Simulation summary

SrAg3Rh4O12 (space group Im-3) | r2SCAN meta-GGA | mean atoms-in-molecules (AIM) basin volume for Ag 13.4 Å³ | mean atoms-in-molecules (AIM) basin volume for Sr 14.0 Å³ | mean atoms-in-molecules (AIM) basin volume for Rh 11.0 Å³ | mean atoms-in-molecules (AIM) basin volume for O 10.1 Å³
tetragonal Al2 Ir1 Pd2 Pt1 Ti2 (space group P-4m2) | r2SCAN meta-GGA | stiffness matrix element C11 279 GPa | stiffness matrix element C12 127 GPa | stiffness matrix element C13 196 GPa | stiffness matrix element C33 200 GPa | stiffness matrix element C44 66.4 GPa | stiffness matrix element C66 1.6 GPa
monoclinic Ac1 Na2 Pa1 Se4 (space group P2/m) | r2SCAN+rVV10 | 4p orbital population per Se atom (occupied states) 4.7 | EF-referenced center of mass of the occupied Se 4p partial DOS -3.82 eV
Y6Mg23Se (space group Fm-3m) | r2SCAN meta-GGA | atomic volume 24.2 Å³ per atom
Y2CuAuSi2 (space group P-6m2) | HSE06 hybrid DFT | computed band-gap energy 0.00 eV
orthorhombic Cs1 Na5 Sb2 (space group Immm), antimony-121 Mössbauer spectra | r2SCAN+rVV10 | antimony isomer shift referenced to InSb 0.95 mm/s | quadrupolar coupling constant at the Sb nucleus -2.75 mm/s | EFG tensor eigenvalue Vzz for Sb 6.26 ×10²¹ V/m² | ηQ(Sb) 0.68
rhombohedral Au1 In8 Pd6 (space group R-3) | r2SCAN meta-GGA | ΔEf -0.51 eV/atom
triclinic Mn2 S4 V1 (space group P-1) | r2SCAN meta-GGA (remark: metallic, and in good metals electrons carry most of the heat) | ratio of bulk to shear moduli (K/G) 1.64 | longitudinal sound velocity 5.55 km s⁻¹ | transverse elastic wave velocity vt 3.22 km s⁻¹ | mean acoustic wave velocity 3.57 km s⁻¹ | ΘD 410 K | glass limit of κ_lat 0.99 W/m-K